Compound  Space group  System  measured  Method  Remark  Result
Cd4MgSe3Te2  R3m  -  -  GGA-PBE  doubtful: it includes the strain energy of another functional's geometry  formation energy from the elements -0.64 eV/atom
rutile O2Sn(001) surface  -  9.6 Å slab  O2Sn (P42/mnm): electron affinity = 4.3 eV  HSE06@PBE  -  E_vac − E_CBM 5.73 eV
Cd2Sn4S3Se3  P2/m  -  -  GGA-PBEsol  -  V/N 23.7 Å³/atom
Mg2ZnO3  P-3m1  (11-20) surface, 9.0 Å film  -  HSE  -  calculated energy band gap 2.94 eV